α-strontium metatantalate was studied in r²SCAN, where its ρ equals 7.64 g/cc, its E_compound − E_competing phases equals -30 meV per atom and its energy of cohesion equals 7.16 eV/atom.

Within r2SCAN+rVV10, tetragonal ordered Cd₀.₂Zn₀.₈Se [I4̄m2] is found to have a ρ of 5.43 g/cc, an E_compound − E_competing phases of 9 meV per atom and an energy of cohesion of 2.96 eV/atom.

Within r²SCAN, MgZr3Tc2 [P4/mmm] is found to have a mean atomic volume of 19.5 Å^3/atom.

monoclinic Cu₂Ba₄O₇ [P2₁/c] was studied in derived from AMSET without the carriers' screening of phonons (r2SCAN's bands fitted to HSE06's, with spin-orbit coupling), and from the phonons' Boltzmann equation (r2SCAN+U), where its figure of merit zT at 600 K and optimal hole doping, with κl scaled from its 300 K value equals 0.047.

Cd3BeTe4 [I-42m] (temperature: 300, bands: hse06, carriers: electrons, doping: 19) was studied in r2SCAN's bands fitted to HSE06's (with spin-orbit coupling), where its band-gap energy of the bands employed, from HSE06 with spin-orbit coupling (SOC) equals 1.79 eV.

tetragonal Sn₂ZnSb₃ [P4̄m2] was studied in Meep, on r2SCAN+rVV10, where its wire grid polarizer contrast ratio at 193 nm equals 5.3 dB and its 193 nm transmittance as a wire-grid polarizer equals 27 %.

Within r2SCAN+rVV10, a (101)-oriented surface of tetragonal CoLa₄ [I4₁/amd] (ISPIN = 1) is found to have a specific surface energy of 0.79 J m-2.

Within r2SCANh, tetragonal GaZn₂AgSe₄ [I4̄] is found to have a calculated band gap of 1.61 eV.

Ni2ZrGe [P21/c] was studied in r²SCAN, where its magnetic moment equals 0.00 μ_B/atom.

orthorhombic potassium tetrabromoindate (KInBr₄) [Pnna] was studied in HSE06+D3, where its magnetic moment equals 0.00 μ_B/atom.

Within an independent-particle absorption spectrum (r2SCAN, shifted to HSE06's gap), orthorhombic GaYN₂ [Pna2₁] is found to have a calculated absorption onset offset E_onset − Eg of 0.10 eV, a 589 nm birefringence of 0.080 and a refractive index at 589 nm of 2.44.

Within Boltzmann equation in the hybrid HSE06, with N's mass set to 127.6, orthorhombic InLa₂N [Cmcm] (temperature: 300, mass of: N, mass: 127.6) (remark: without scattering by electrons; metallic, and in good metals electrons carry most of the heat; the lattice part leaves out scattering by electrons, so may be too high) is found to have a κph,b (300 K, HSE06 BTE, modified mass for one atomic species) of 1.35 W/(m K) and a c-axis lattice thermal conductivity κl at T = 300 K from Boltzmann transport with the HSE06 hybrid functional and a modified mass for one element of 2.80 W/(m K).

orthorhombic Nb₂CaO₄ [Pbcm] (temperature: 300) was studied in r²SCAN, where its phonon thermal conductivity κph in the direction where it is highest, from the Boltzmann equation with r2SCAN at 300 K equals 23.65 W/(m K), its lattice contribution to the thermal conductivity at 300 K (directional average, single isotope per element, r2SCAN + BTE) equals 17.17 W/(m K), its Γ_4ph/Γ_total of heat-carrying phonons at 300 K (r2SCAN, BTE) equals 3.9 %, its phonon mean free path at 50% cumulative lattice thermal conductivity at 300 K (BTE, r2SCAN) equals 43.6 nm, its phononic thermal conductivity κph parallel to the crystallographic a axis at 300 K from the BTE at the r2SCAN level equals 22.00 W/(m K) and its b-axis κl at T = 300 K obtained by solving the BTE with the r²SCAN functional equals 23.65 W/(m K).

tetragonal In₅AgLa [P4/mmm] was studied in isotropic Eliashberg theory in PBEsol, where its isotropic Migdal–Eliashberg critical temperature equals 0.6 K.

ScAlO3 [R-3] was studied in HSE, where its HSE06 lattice thermal conductivity in the a direction at 300 K from the phonon BTE equals 15.28 W/(m K), its lattice thermal conductivity along the b axis at 300 K from the Boltzmann transport equation with HSE06 equals 15.28 W/(m K), its HSE06 κph(300 K) along the crystallographic c axis from the Peierls–Boltzmann equation equals 15.55 W/(m K), its phonon MFP at 50% of cumulative κL at 300 K from the HSE06 Boltzmann transport equation equals 45.0 nm, its average lattice thermal conductivity without isotope scattering at 300 K from the Boltzmann transport equation using HSE06 equals 15.38 W/(m K) and its 4ph share of the total scattering rate of heat-carrying phonons at 300 K (HSE06 phonon BTE) equals 3.0 %.

Within r²SCAN, monoclinic Zn₃Li₂F₈ [C2/m] is found to have a ρ of 4.06 g/cc, an E_compound − E_competing phases of 39 meV per atom and an energy of cohesion of 3.85 eV/atom.